Simulation summary

subsurface interstitial F under the Mo/Si-terminated tetragonal MoSi2(110) surface (the most weakly bound atom of an adsorbed layer of 5.6 F atoms/nm² (3 per cell), with the others left on the surface, most stable site 2.15 to 4.3 Å deep) was studied in rev-vdW-DF2 (remark: this method missed its lab check on pure metals; run without spin, though it may be magnetic; metastable, as a structure with a displaced host atom lies over 1 eV lower), where its energy relative to adsorbed F equals 4.87 eV.